SiF<sub>2</sub>I<sub>2</sub>_ads → SiF<sub>2</sub>I_ads + I_ads on silicon-terminated NiSi<sub>2</sub>(111)
functional: RPBE//rev-vdW-DF2
remark: not checked against measurements
energy change of the surface reaction, each species adsorbed on its own: -0.96 eV

reaction Al(dmap)(CH3)* → Al(CH3)* + dmap* on Cu(111), dmap: 1-dimethylamino-2-propoxide
functional: optB88-vdW//rev-vdW-DF2
remark: this method puts whole depositions too far uphill
energy change of the surface reaction, each species adsorbed on its own: 1.11 eV

clean W(110), reaction HfCp(NMe2)3 → Hf(C5H5)(NMe2)2* + NMe2* (HfCp(NMe2)3 = (cyclopentadienyl)tris(dimethylamido)hafnium) at a full inhibitor layer of isopropanol (bound by iPrOH → C3H7O* + ½ H2; 4.0 per nm²), 1.48 nm² cell
functional: r2SCAN+rVV10
remark: not checked against measurements; a product has no bond to the surface, and might desorb
energy of the adsorbed products relative to the separated reactants: 1.06 eV

reaction Sc(N(CH3)2)* + H* → Sc* + HN(CH3)2* on Al/Sc-terminated Al3Sc(111)
functional: rev-vdW-DF2
remark: this method puts whole depositions too far uphill
energy change of the surface reaction, each species adsorbed on its own: 0.98 eV

Rh(111) bearing 6.0 terrace Cl per nm², etch step *RhCl2 + *Cl → RhCl3(g) (the Rh is an adatom, and takes Cl from the terrace), 0.99 nm² cell
functional: RPBE//r2SCAN+rVV10
remark: not checked against measurements; another form of the site takes a further ligand with no barrier; its electronic state is in doubt; r2SCAN+rVV10's magnetism here may be an artefact; the open-shell product is less sure
overall reaction energy to the desorbed products: 1.33 eV

Si<sub>0.5</sub>Ge<sub>0.5</sub>(100)-(2×1):H (1 H per dimer atom), reaction Ge-H* + BCl3 → Ge-Cl* + BHCl2, 1.22 nm² cell
functional: r2SCAN+rVV10
remark: not checked against measurements; one random arrangement of the alloy
energy of the adsorbed products relative to the separated reactants: -0.33 eV
ΔE<sub>rxn</sub> (separated reactants → separated products): -0.06 eV
ΔE<sub>des</sub> (gaseous product): 0.27 eV

reaction Ru(CH3C(CH)C(CH2)CH3)(CO)3* → Ru(CO)3* + CH3C(CH)C(CH2)CH3* on Ru/Si-terminated CsCl-type RuSi(110)
functional: rev-vdW-DF2
remark: this method puts whole depositions too far uphill
energy change of the surface reaction, each species adsorbed on its own: -0.38 eV

reaction Ru(EtCp)(dmpd)* → Ru(cyclo[C(CHCH3)CHCHCHCH])(dmpd)* + H* on Ru(0001), dmpd: 2,4-dimethylpentadienyl
functional: rev-vdW-DF2
remark: this method puts whole depositions too far uphill; an adsorbed state has a lower form, perhaps behind a barrier
energy change of the surface reaction, each species adsorbed on its own: -2.78 eV

NbCl<sub>2</sub>_ads → NbCl_ads + Cl_ads on silicon-terminated NbSi<sub>2</sub>(10-12)
functional: r2SCAN+rVV10//rev-vdW-DF2
remark: this method puts whole depositions too far uphill; the surface itself rearranges
energy change of the surface reaction, each species adsorbed on its own: -0.27 eV

a-SiBCN containing 8 at.% H (Si<sub>28</sub>B<sub>24</sub>N<sub>54</sub>C<sub>8</sub>H<sub>10</sub> cell), reaction B-N + H2 → B-H + H-N of one molecule with one B-N bond, at one 1.46 Å bond picked as typical, with the attacked B bonded to 2 N and 1 C, and the leaving N to 2 B and 1 Si at angles of 113° and 137° to the bond
functional: rev-vdW-DF2 on r2SCAN+rVV10 geometries
remark: the same calculation in r2SCAN+rVV10 missed its lab check on reaction energies; the glass is a bond-switching model; this glass's gap and easiest reactions may be those of defects
energy of reaction from the separated gas molecule and glass, negative when energetically favored: -0.08 eV

α-cristobalite SiO<sub>2</sub>(101) with 4.9 single Si-OH groups per nm², reaction Y-O-H* + Hf(NMe2)4 → Y-O-Hf(NMe2)3* + HNMe2 (next cycle's ligand exchange; following O-H* + YCp3 → O-Y(C5H5)2* + CpH and then O-Y(C5H5)2* + H2O → O-Y(C5H5)(OH)* + CpH and then O-Y(C5H5)(OH)* + H2O → O-Y(OH)2* + CpH; the grafted Y is bonded to three O and one OH of the surface), 1.63 nm² cell
functional: rev-vdW-DF2//r2SCAN+rVV10
remark: not checked against measurements; a surface group had already gained or lost an atom, unlike in the equation; other bonds change too; the reference surface relaxed to a lower form; the starting fragment isn't quite the equation's
ΔE<sub>rxn</sub> from the separated reactants to the separated products: -2.72 eV

Si(100)-(2×1) slab fully Cl-capped at the dimers, one Cl per dimer atom, etch step (*Si)2GeCl2 → the surface without it + GeCl2(g) (GeCl2 leaving; once the site has reacted with 1 Cl2; Ge in place of the reacting Si atom), 1.18 nm² cell
functional: r2SCAN+rVV10
remark: not checked against measurements; includes the strain of a crowded layer
energy of reaction to the adsorbed products, desorption energy not included: 0.40 eV

Al(acac)I* → AlI* + acac* on the Al/Co-terminated CoAl(110) surface, acac: acetylacetonate
functional: rev-vdW-DF2
remark: this method puts whole depositions too far uphill; a pose with a barely broken bond is lower
energy change of the surface reaction, each species adsorbed on its own: 0.62 eV

CH<sub>2</sub>NCH* → CH<sub>2</sub>* + HCN* step on the Ni/Si-terminated NiSi(010) slab (bulk axes ordered b < a < c)
functional: optB88-vdW//rev-vdW-DF2
remark: not checked against measurements
energy change of the surface reaction, each species adsorbed on its own: -0.31 eV

organosilica glass (SiCOH) with Si:CH3 = 3:2 (model composition Si<sub>27</sub>C<sub>18</sub>O<sub>45</sub>H<sub>54</sub>), reaction Si-O + HF → Si-F + H-O of one molecule with one Si-O bond, at one 1.63 Å bond picked as typical, with the attacked Si bonded to 3 O and 1 C, and the leaving O to 2 Si at an angle of 145° to the bond
functional: r2SCAN on r2SCAN+rVV10 geometries
remark: the same calculation in r2SCAN+rVV10 missed its lab check on reaction energies; the glass is a bond-switching model
energy of reaction from the separated gas molecule and glass, negative when energetically favored: -0.22 eV

reaction SiHCl* → SiH* + Cl* on Si-terminated ZrSi2(021) (axes c < a < b)
functional: RPBE//rev-vdW-DF2
remark: not checked against measurements
energy change of the surface reaction, each species adsorbed on its own: -0.58 eV

SiCl<sub>2</sub>I* → SiClI* + Cl* on C49 TiSi<sub>2</sub>(021) (Si-terminated, a < c < b setting)
functional: RPBE//rev-vdW-DF2
remark: not checked against measurements; the surface itself rearranges; a bond is so stretched that an adsorbate may be little more than its pieces
energy change of the surface reaction, each species adsorbed on its own: -0.87 eV

clean TiN(100), reaction Ru(tmm)(CO)3 → Ru(tmm)(CO)2* + CO* (Ru(tmm)(CO)3 = tricarbonyl(trimethylenemethane)ruthenium) at a full inhibitor layer of methanethiol (bound by MeSH → CH3S* + ½ H2; 6.2 per nm²), less one molecule per cell,, 1.78 nm² cell
functional: optB88-vdW//r2SCAN+rVV10
remark: not checked against measurements; other bonds change too
energy of the adsorbed products relative to the separated reactants: 0.64 eV

reaction Ta(N(CH3)2)3(NH3)* → Ta(HN(CH3)2)(N(CH3)2)2(NH2)* on N-terminated ε-TaN(10-11)
functional: r2SCAN+rVV10//rev-vdW-DF2
remark: this method puts whole depositions too far uphill
energy change of the surface reaction, each species adsorbed on its own: -0.31 eV

reaction SiF* → F* + Si* on Si-terminated hexagonal MoSi2(10-11)
functional: r2SCAN+rVV10//rev-vdW-DF2
remark: not checked against measurements
energy change of the surface reaction, each species adsorbed on its own: 0.06 eV

Mo(C<sub>2</sub>H<sub>4</sub>)F<sub>4</sub>(a) → MoF<sub>4</sub>(a) + C<sub>2</sub>H<sub>4</sub>(a) on the molybdenum (110) surface
functional: r2SCAN+rVV10//rev-vdW-DF2
remark: this method puts whole depositions too far uphill
energy change of the surface reaction, each species adsorbed on its own: -0.54 eV

OH-terminated amorphous HfO<sub>2</sub> (6.7 OH nm⁻²), reaction [C4H9S]* + HfCp2Me2 → Me* + [C4H9S]Hf(C5H5)2Me (HfCp2Me2 = bis(cyclopentadienyl)dimethylhafnium) at a full inhibitor layer of butanethiol (bound by BuSH + OH* → C4H9S* + H2O; 3.3 per nm²), 1.19 nm² cell
functional: optB88-vdW//r2SCAN+rVV10
remark: not checked against measurements; one patch of a glass that a learned potential made
energy of the adsorbed products relative to the separated reactants: 0.09 eV

bond scission in Mo(NH<sub>3</sub>)F<sub>3</sub>* to give MoF<sub>3</sub>* and NH<sub>3</sub>* on a β-Mo<sub>2</sub>N(001) slab terminated by Mo and N atoms
functional: RPBE//rev-vdW-DF2
remark: this method puts whole depositions too far uphill; the program warned about an electronic state
energy change of the surface reaction, each species adsorbed on its own: -0.05 eV

bond cleavage in SiHN(CH<sub>3</sub>)<sub>2</sub>* to yield N(CH<sub>3</sub>)<sub>2</sub>* and SiH* on the Si-terminated HfSi(210) slab (bulk cell with b < c < a)
functional: optB88-vdW//rev-vdW-DF2
remark: not checked against measurements
energy change of the surface reaction, each species adsorbed on its own: 0.62 eV

*CH3C(O)CHCCHC → *CH2C(O)CHCCHC + *H over Ir(111)
functional: r2SCAN+rVV10//rev-vdW-DF2
remark: not checked against measurements
energy change of the surface reaction, each species adsorbed on its own: -0.31 eV

otherwise uncovered Si(001)-2×1 surface, one As atom buried just below the reacting site, reaction Cl* + H* → HCl(g) (recombinative desorption) at neighbouring atoms of two dimers in one row (Si-Cl and Si-H), 2.36 nm² cell
functional: rev-vdW-DF2//r2SCAN+rVV10
remark: not checked against measurements
reaction energy with products at infinite separation: 2.61 eV

amorphous Si3N4 with 4.3 NH2 and 4.3 NH per nm², reaction [C2H3O2]* + Ru(C6H6)(chd) → [C2H3O2]Ru(C6H6)* + chd (Ru(C6H6)(chd) = (benzene)(1,3-cyclohexadiene)ruthenium) at a full inhibitor layer of acetic acid (bound by AcOH + NH2* → C2H3O2* + NH3; 4.3 per nm²), less one molecule per cell,, 1.16 nm² cell
functional: HSE06-D3(BJ)//r2SCAN+rVV10
remark: not checked against measurements; its edge-sharing tetrahedra may be unusually reactive; one patch of a glass that a learned potential made; the slab has a lower form
ΔE<sub>rxn</sub> (separated reactants → separated products): 2.44 eV

the reaction SiF3I* → SiF2I* + F* on Si-terminated tetragonal WSi2(112)
functional: optB88-vdW//rev-vdW-DF2
remark: not checked against measurements
energy change of the surface reaction, each species adsorbed on its own: -1.16 eV

the reaction MoOCl2* → MoCl2* + O* on Si-terminated Mo5Si3(110)
functional: optB88-vdW//rev-vdW-DF2
remark: this method puts whole depositions too far uphill
energy change of the surface reaction, each species adsorbed on its own: -0.68 eV

elementary step Rh(cyclo[CCHCHCHCH])* → Rh* + cyclo[CCHCHCHCH]* over RhAl(110) with mixed Al/Rh termination
functional: optB88-vdW//rev-vdW-DF2
remark: this method puts whole depositions too far uphill
energy change of the surface reaction, each species adsorbed on its own: 0.45 eV

amorphous hydrogenated silicon carbide (a-SiC:H) containing 42 at.% hydrogen (Si<sub>40</sub>C<sub>44</sub>H<sub>60</sub> model), reaction Si-C + H2 → Si-H + H-C of one molecule with one Si-C bond, at one 2.1 Å bond picked for a low product, with the attacked Si bonded to 4 C, and the leaving C to 4 Si at angles of 98°, 109° and 128° to the bond
functional: PBE0-D3(BJ) on r2SCAN+rVV10 geometries
remark: the same calculation in r2SCAN+rVV10 missed its lab check on reaction energies; the glass is a bond-switching model
energy of reaction from the separated gas molecule and glass, negative when energetically favored: -0.91 eV

Cu<sub>2</sub>O(100) with 5.6 bridging OH per 100 Å² (model for the native oxide on copper), reaction SiMe3(NMe2) → SiMe3* + NMe2* (with further changes of bonds; SiMe3(NMe2) = (dimethylamino)trimethylsilane), 1.43 nm² cell
functional: optB88-vdW//r2SCAN+rVV10
remark: not checked against measurements; other bonds change too
energy of the adsorbed products relative to the separated reactants: -1.39 eV